Calculated properties

amorphous Al2O3 surface at a coverage of 7.2 OH per nm², Cl atom (bonded to Zr, and to Al of the surface) of intact adsorbed ZrCl4, at a coverage of 0.90/nm² / PBEsol ΔSCF on r2SCAN+rVV10 geometries (remark: its lab check passed, but had no case like this; one small patch, and a learned potential made the glass; the surface is metastable, as it has a lower form; a bond of the surface opens) / Cl 2p3/2 BE (vs. E_vac of the adsorbate-free surface, one-point calibration to experiment): 203.65 eV
uncovered (111) face of In2O3 in its bixbyite form, Cl atom (in ClMoO2; bonded to Mo) of reacted MoO2Cl2 (split into ClMoO2 (on In and O) and Cl (on In)), at a coverage of 0.56/nm² / PBEsol ΔSCF on r2SCAN+rVV10 geometries (remark: its lab check passed, but had no case like this; other products may be lower) / Cl 2p3/2 BE (vs. E_vac of the adsorbate-free surface, one-point calibration to experiment): 205.15 eV
bare C54-TiSi2(001), Cl atom (bonded to Ti of the surface) of reacted SiMe3Cl (split into C3H9Si (on Si and Ti) and Cl (on Ti)), coverage 0.64 per nm² / r2SCAN ΔSCF on r2SCAN+rVV10 geometries (remark: its lab check passed, but had no case like this; the thin slab distorts; the surface is metastable, as it has a lower form; other products may be lower) / Cl 2p3/2 core-level binding energy (CLBE, Fermi-level reference, aligned to one measured peak): 198.16 eV
Ru(0001) with one hcp-bound O atom per four top-layer Ru atoms (2×2 periodicity), Cl atom (bonded to Si; one of 3 alike) of intact adsorbed SiCl4, at a coverage of 0.99/nm² / RPBE ΔSCF on r2SCAN+rVV10 geometries (remark: its lab check passed, but had no case like this; at best metastable, as a reacted form is lower) / Cl 2p3/2 core-level binding energy (CLBE, Fermi-level reference, aligned to one measured peak): 200.36 eV